Task: estimate the MS1 result for CoMo [#51].
Answer: electronic density of states near the Fermi level (within about 0.2 eV) 0.835 states/eV per atom and Fermi-surface average of v$_F$ 4.179 10⁵ m/s

Task: estimate the HSE06 result for PtAg3 [Pm-3m] (at 2 GPa) (remark: doubtful).
Answer: electronic density of states near the Fermi level (within about 0.2 eV) 0.222 states/eV per atom

Task: estimate the MS2 result for HfYB$_4$ [#71].
Answer: electronic density of states near the Fermi level (within about 0.2 eV) 0.199 states/eV per atom

Task: estimate the rev-vdW-DF2 result for Sc4SiGeS2 [I-4m2].
Answer: electronic density of states near the Fermi level (within about 0.2 eV) 0.216 states/eV per atom

Q: What does GFN1-xTB (tight binding) give for Ge$_3$Si$_2$C [#119]?
A: The electronic density of states near the Fermi level (within about 0.2 eV) is 0.050 states/eV per atom, the isotropic shear modulus μ (Hill approximation) is 40.58 GPa, the aggregate Young's modulus Y (VRH) is 106.6 GPa, the elastic constant C$_{11}$ is 158.4 GPa, the elastic constant C$_{12}$ is 57.09 GPa and the elastic constant C$_{13}$ is 71.64 GPa.

Q: What does optB86b-vdW give for Al$_2$Mo [#65]?
A: The electronic density of states near the Fermi level (within about 0.2 eV) is 0.715 states/eV per atom.

Q: What does LDA give for InCu$_3$Ag$_2$ [#189]?
A: The electronic density of states near the Fermi level (within about 0.2 eV) is 0.288 states/eV per atom.

Task: estimate the PBEsol result for NiCu$_2$ [#63].
Answer: electronic density of states near the Fermi level (within about 0.2 eV) 0.481 states/eV per atom, unscreened plasma energy averaged over polarisation directions 5.055 eV and direction-averaged resistivity scaling figure of merit (ρ$_{0λ}$) 10.43 10⁻¹⁶ Ω m²

Task: estimate the HSE06 result for Rb2NaBaF6 [Fm-3m] (remark: doubtful: the average over energy may be far from the value at the Fermi level itself, and can even change the other way).
Answer: electronic density of states near the Fermi level (within about 0.2 eV) 1.156 states/eV per atom

Q: What does r2SCAN give for Rh$_2$SrB$_2$N [#139] (pressurized to 2.5 GPa)?
A: The electronic density of states near the Fermi level (within about 0.2 eV) is 0.226 states/eV per atom.

Q: What does r2SCAN+rVV10 give for Mo$_3$S$_5$Te [#157] (in the unit cell of Hf$_3$S$_5$Te) (remark: doubtful: a control may not isolate what it is meant to, or may not be quite as described)?
A: The electronic density of states near the Fermi level (within about 0.2 eV) is 0.593 states/eV per atom.

Task: estimate the LDA result for Cu$_4$RhSc [#216].
Answer: electronic density of states near the Fermi level (within about 0.2 eV) 0.656 states/eV per atom

Q: What does vdW-DF-cx give for SrCdIn [C2/m]?
A: The electronic density of states near the Fermi level (within about 0.2 eV) is 0.440 states/eV per atom.

Q: What does rVV10 give for PtCu2Sn2 [P-6m2]?
A: The electronic density of states near the Fermi level (within about 0.2 eV) is 0.342 states/eV per atom.

Task: estimate the HSE06 result for Bi$_5$In$_2$Ga$_3$ [#119] ((100) plane strained biaxially by +2.4%).
Answer: electronic density of states near the Fermi level (within about 0.2 eV) 0.059 states/eV per atom, E$_{strain}$ 9.184 meV atom⁻¹ and mean biaxial stress (tension positive) 1.726 GPa

Task: estimate the WC result for OsSc$_2$Zn$_3$ [#123] (in the unit cell of Mg$_3$Sc$_2$Os).
Answer: electronic density of states near the Fermi level (within about 0.2 eV) 0.419 states/eV per atom